{"formula": "LuYAl₂O₆", "sg": "P4/mmm", "case": "at 6 gigapascals", "xc": "DFT-PBEsol", "hole mass (harmonic mean over directions) [m_e]": 0.718}
{"formula": "NbMo₂ReS₈", "case": "ultrathin sheet", "xc": "DFT-PBEsol", "remark": "doubtful", "hole mass (harmonic mean over directions) [m_e]": 3.206}
{"formula": "Y₃Sc₂Al₃N₈", "sg": "Cm", "xc": "DFT-r2SCAN", "remark": "doubtful", "hole mass (harmonic mean over directions) [m_e]": 2.002}
{"formula": "YSc₂AlN₄", "sg": "P4/mmm", "xc": "DFT-r2SCAN", "hole mass (harmonic mean over directions) [m_e]": 0.365}
{"formula": "Ga3PAs2", "sg": "P3m1", "xc": "PBE+D3", "hole mass (harmonic mean over directions) [m_e]": 0.092}
{"formula": "Mg₃GeO₄", "sg": "Cmmm", "xc": "DFT (LDA)", "remark": "doubtful", "hole mass (harmonic mean over directions) [m_e]": 1.180}
{"formula": "zinc-blende GaP", "sg": "F-43m", "xc": "PBE+SOC", "hole mass (harmonic mean over directions) [m_e]": 0.201, "lab value": "hole mass 0.6 m_e (cubic)"}
{"formula": "barium calcium tungsten oxide", "sg": "I4/m", "case": "(110) in-plane biaxial strain of -1.5%", "xc": "vdW-DF", "remark": "doubtful", "hole mass (harmonic mean over directions) [m_e]": 2.259}
{"formula": "Mg₃ZnO₄", "sg": "C2/m", "case": "(001) in-plane biaxial strain of -1.2%", "xc": "DFT-PBEsol", "remark": "doubtful", "hole mass (harmonic mean over directions) [m_e]": 1.206}
{"formula": "LiPb2ReO6", "sg": "Fm-3m", "xc": "DFT-PBE", "hole mass (harmonic mean over directions) [m_e]": 0.503, "shear modulus (Hill average) [GPa]": 36.39, "Young's modulus (Hill average) [GPa]": 96.68, "elastic constant C11 [GPa]": 123.1, "elastic constant C12 [GPa]": 79.39}
{"formula": "CdHgS₂", "sg": "Cm", "case": "uniaxially strained by +1% along [100], zero transverse strain", "xc": "AM05", "hole mass (harmonic mean over directions) [m_e]": 0.178, "energy relative to the unstrained cell [meV/atom]": 0.649, "uniaxial stress, positive in tension [GPa]": 0.820}
{"formula": "Zn₂SnGeN₄", "sg": "Pc", "case": "(010) in-plane biaxial strain of -1.5%", "xc": "DFT-PBE", "hole mass (harmonic mean over directions) [m_e]": 0.294, "energy relative to the unstrained cell [meV/atom]": 5.227, "mean in-plane stress, positive in tension [GPa]": -4.231}
{"formula": "InGa₃Se₄", "sg": "P3m1", "xc": "r²SCAN+D3(BJ)", "hole mass (harmonic mean over directions) [m_e]": 0.288}
{"formula": "Ba₃ZrTi₂O₉", "sg": "Pmm2", "case": "uniaxially strained by -2.4% along [010], zero transverse strain", "xc": "DFT-PBEsol", "remark": "doubtful", "hole mass (harmonic mean over directions) [m_e]": 1.283}
{"formula": "W₂Mo₂S₇Se", "sg": "Cm", "xc": "GFN1-xTB (tight binding)", "hole mass (harmonic mean over directions) [m_e]": 0.991}
{"formula": "hafnium titanate", "sg": "Pmc2₁", "xc": "DFT-r2SCAN", "hole mass (harmonic mean over directions) [m_e]": 3.739}
{"formula": "PtTe2", "case": "sheet", "xc": "DFT-PBE", "hole mass (harmonic mean over directions) [m_e]": 0.504}
{"formula": "MgZn₃O₄", "sg": "P3m1", "xc": "DFT (LDA)", "hole mass (harmonic mean over directions) [m_e]": 0.633}
{"formula": "YScInN₃", "sg": "P3m1", "xc": "DFT-PBEsol", "remark": "doubtful", "hole mass (harmonic mean over directions) [m_e]": 0.414}
{"formula": "K₃SbNb₂O₉", "sg": "P4/mmm", "xc": "DFT (LDA)", "hole mass (harmonic mean over directions) [m_e]": 1.401}
{"formula": "indium(II) selenide", "case": "ultrathin sheet", "xc": "vdW-DF-C09", "remark": "doubtful", "hole mass (harmonic mean over directions) [m_e]": 4.367}
{"formula": "ScCu2GaO4", "sg": "C2/m", "xc": "PBEsol+U", "remark": "doubtful", "hole mass (harmonic mean over directions) [m_e]": 3.106}
{"formula": "Sr₂HfPbO₆", "sg": "C2/m", "xc": "DFT-r2SCAN", "remark": "doubtful", "hole mass (harmonic mean over directions) [m_e]": 2.167}
{"formula": "W₄SSe₇", "sg": "P3m1", "case": "(0001) in-plane biaxial strain of +2.4%", "xc": "GFN1-xTB (tight binding)", "hole mass (harmonic mean over directions) [m_e]": 0.718, "energy relative to the unstrained cell [meV/atom]": 13.23, "mean in-plane stress, positive in tension [GPa]": 4.554}
{"formula": "MgZnSn₂O₆", "sg": "R3", "xc": "PBE+D3(BJ)", "hole mass (harmonic mean over directions) [m_e]": 2.152}
{"formula": "KSrZrNbO6", "sg": "P4/nmm", "xc": "DFT-PBEsol", "remark": "doubtful", "hole mass (harmonic mean over directions) [m_e]": 1.575}
{"formula": "HgInGaTe₄", "sg": "I4̄", "case": "(001) in-plane biaxial strain of +0.75%", "xc": "DFT (LDA)", "hole mass (harmonic mean over directions) [m_e]": 0.134}
{"formula": "zinc-blende cuprous chloride", "sg": "F4̄3m", "xc": "DFT-r2SCAN", "hole mass (harmonic mean over directions) [m_e]": 1.012, "lab value": "hole mass 1.8 m_e (single crystal)"}
{"formula": "SrPbTi2O6", "sg": "P4/mmm", "case": "+1% biaxial strain in the (001) plane", "xc": "DFT-r2SCAN", "remark": "doubtful", "hole mass (harmonic mean over directions) [m_e]": 1.629}
{"formula": "Ca2ScVO6", "sg": "I4/m", "case": "+2% biaxial strain in the (001) plane", "xc": "DFT-PBE", "remark": "doubtful", "hole mass (harmonic mean over directions) [m_e]": 2.253}
{"formula": "Ba₂BiTaO₆", "sg": "R3̄", "case": "(0001) in-plane biaxial strain of +1.6%, no out-of-plane cell relaxation", "xc": "DFT-PBEsol", "remark": "doubtful", "hole mass (harmonic mean over directions) [m_e]": 0.439, "energy relative to the unstrained cell [meV/atom]": 7.740}
{"formula": "Mg2SnSiN4", "sg": "I-4", "case": "+1% biaxial strain in the (001) plane", "xc": "PBE+D3", "hole mass (harmonic mean over directions) [m_e]": 1.030}